## low-cristobalite SiO₂(101) carrying 4.9 single (Q³) SiOH groups per 100 Å², reaction Zn-O-H* + AlMe3 → Zn-O-AlMe2* + CH4 (next cycle's ligand exchange; following O-H* + ZnMe2 → O-ZnMe* + CH4 and then O-ZnMe* + H2O → O-Zn(OH)* + CH4; the grafted Zn is bonded to one O and one OH of the surface), calculated in a cell of 1.63 square nanometers
RPBE//r2SCAN+rVV10 results
remark: not checked against measurements; includes a rearrangement after desorption
desorption energy of the gas-phase product: -0.19 eV

## Si(111) capped by a monolayer of H, one on each topmost Si, etch step (*Si)SiBr3 + Br(g) → *Si• + SiBr4(g) (Br• breaking the last Si-Si back bond; once the site has reacted with 2 HBr), simulation cell with a 1.15 nm² cross-section parallel to the surface
RPBE//r2SCAN+rVV10 results
remark: not checked against measurements; its electronic state is in doubt; the path was followed in a higher electronic state
product desorption energy: -0.28 eV